[r²SCAN] LiRh2Ga (Fm-3m, no. 225), on the lattice of LiRh2Al: lowest q = 0 optical phonon frequency ν_opt (minus sign if imaginary) = 169.0 cm⁻¹
[LDA] BTaO4 (F-43m, no. 216): lowest q = 0 optical phonon frequency ν_opt (minus sign if imaginary) = 39.92 cm⁻¹, average electronic part of the relative permittivity = 2.668, n_∞ (orientational average) = 1.633, linear birefringence (e-ray index minus o-ray index) = 0.000
[PBEsol] Ga7AlAs7Bi (R3m, no. 160) (remark: metallic, and in good metals electrons carry most of the heat; the lattice part leaves out scattering by electrons, so may be too high): lowest q = 0 optical phonon frequency ν_opt (minus sign if imaginary) = 22.97 cm⁻¹, average κ_L at 300 K = 5.756 W/(m K), lattice thermal conductivity perpendicular to the c axis at 300 K = 7.696 W/(m K), Tr(κ_L)/3 at 300 K with zero isotopic mass variance = 5.831 W/(m K)
[PBEsol] Hf2Nb2Al3 (P6/mmm, no. 191): lowest q = 0 optical phonon frequency ν_opt (minus sign if imaginary) = 82.47 cm⁻¹, phonon-induced electrical resistivity parallel to the basal plane at 300 K = 74.33 uOhm cm, phonon-induced electrical resistivity in the c direction at 300 K = 45.69 uOhm cm, λ_ep = 0.719, electronic mean free path at T = 300 K = 2.448 nm
[PET-OMat-S+D3(BJ) (machine-learned potential)] Ga2TeS (P63mc), at 4 GPa: lowest q = 0 optical phonon frequency ν_opt (minus sign if imaginary) = 28.14 cm⁻¹
[PET-MAD-S 1.6 (machine-learned potential)] FrK2F3 (P-3m1, no. 164), -1.2% uniaxial strain along [0001]: lowest q = 0 optical phonon frequency ν_opt (minus sign if imaginary) = 46.18 cm⁻¹
[PBEsol] HfTiAu (P4/nmm, no. 129): lowest q = 0 optical phonon frequency ν_opt (minus sign if imaginary) = 64.29 cm⁻¹
[r²SCAN] In4PBi2Sb (P-4m2): lowest q = 0 optical phonon frequency ν_opt (minus sign if imaginary) = 27.80 cm⁻¹